Formula  Symmetry  System  Method  Remark  Result
Al2Cu  I4/mcm  Mn dopant on a Cu site (MnCu)  r2SCAN meta-GGA  it's magnetic in only some functionals  relaxation volume (192-site supercell) 2.9 Å³; distance from the defect atom to the nearest Cu atom 2.42 Å; Bader charge of the Mn defect atom -1.84 e; local magnetic moment of the Mn defect atom along the cell's 2.72 μB
B4 OZn  -  vacant O site (VO), in its lowest form at each charge  r2SCAN meta-GGA  not checked against measurements  relaxation volume (charge 0) -9.9 Å³; slope of the formation energy with tensile biaxial strain in the (001) plane (charge 0) 96 meV/%; slope of the formation energy with tensile strain under uniaxial stress along [100] (charge 0) 25 meV/%
Al3Zr  I4/mmm  vacant Al site (VAl), site of multiplicity 4 and symmetry -4m2, D023 structure  r2SCAN meta-GGA  -  relaxation volume (128-site supercell) 0.0 Å³
C54 TiSi2  Fddd  Sn on Ti's site  GGA-PBEsol  not checked against measurements  relaxation volume 10.2 Å³; slope of the formation energy with tensile biaxial strain in the (001) plane -109 meV/%; slope of the formation energy with tensile strain under uniaxial stress along [100] -21 meV/%